Calculations on a PbSnSSe monolayer of the SnS structure type whose top side carries Sn and S and whose bottom side carries Pb and Se (relaxed from a polar start) with r2SCAN (remark: not checked against measurements) yield an effective charge per metal atom averaged over the polar displacement of 4.3 e.